Calculated properties

Rb3AlO3 in C2/m, holes by r2SCAN + spin-orbit coupling (remark: The holes are so heavy that they may hop rather than move in bands, which the calculation assumes) -> maximum power factor divided by relaxation time at 300 K 7.2 ×10¹⁰ W/(m K² s), maximum power factor divided by relaxation time at 600 K 7.5 ×10¹⁰ W/(m K² s), maximum power factor divided by relaxation time at 900 K 7.0 ×10¹⁰ W/(m K² s)
LaY3S6 in P2_1/m, electron carriers by r2SCAN + spin-orbit coupling -> maximum power factor divided by relaxation time at 300 K 4.1 ×10¹⁰ W/(m K² s), maximum power factor divided by relaxation time at 600 K 9.4 ×10¹⁰ W/(m K² s), maximum power factor divided by relaxation time at 900 K 14 ×10¹⁰ W/(m K² s)
Cu2CrS4 in I-42m, electron carriers by r2SCAN + spin-orbit coupling (remark: The undoped crystal's own electrons and holes change the coefficient by 10 μV/K or more up to 10²⁰ per cm³ at 600 K and up to 10²⁰ at 900 K, and the second set's often at heavier doping and lower temperature too. Those values, of which some even have their sign reversed, hang on the gap, and on giving electrons and holes the same relaxation time. r2SCAN usually makes a gap too narrow. HSE06 gives these bands a gap of 1.15 eV) -> maximum power factor divided by relaxation time at 300 K 13 ×10¹⁰ W/(m K² s), maximum power factor divided by relaxation time at 600 K 30 ×10¹⁰ W/(m K² s), maximum power factor divided by relaxation time at 900 K 34 ×10¹⁰ W/(m K² s)
BeP2 in P4_12_12, holes by r2SCAN + spin-orbit coupling -> maximum power factor divided by relaxation time at 300 K 9.6 ×10¹⁰ W/(m K² s), maximum power factor divided by relaxation time at 600 K 24 ×10¹⁰ W/(m K² s), maximum power factor divided by relaxation time at 900 K 40 ×10¹⁰ W/(m K² s)